Simulation summary

Crystal & Case & Theory & Remark & Result \\
\hline
methylated amorphous SiO$_{2}$ as a model for SiOCH, with 2.8 Si–CH$_{3}$ nm⁻² and 1.4 OH nm⁻² & reaction Ru(cymene)(chd) → Ru(cymene)* + chd (Ru(cymene)(chd) = (1,3-cyclohexadiene)(p-cymene)ruthenium), 1.45 nm² cell & optB88-vdW//r2SCAN+rVV10 & r2SCAN+rVV10 missed its lab check on barriers; a higher saddle may lie on the way; a lower path may exist; one patch of a glass that a learned potential made; the slab may have a lower form & activation barrier (from the adsorbed state) 3.45 eV; transition-state energy (relative to the separated reactants) 2.22 eV \\
Si(100)-(2×1), with one F on each dimer atom & etch step (*Ge)2(*SiF)SiF + HF(g) → (*Ge)2SiF2 + *SiHF (HF breaking the Si-Si dimer bond; Ge in place of two of the site's Si neighbours), 1.18 nm² cell & r2SCAN+rVV10 & this method missed its lab check on barriers & activation barrier (from the adsorbed state) 1.50 eV; transition-state energy (relative to the separated reactants) 1.15 eV; reverse barrier 2.85 eV; overall barrier (largest rise from any state to a later one) 1.50 eV \\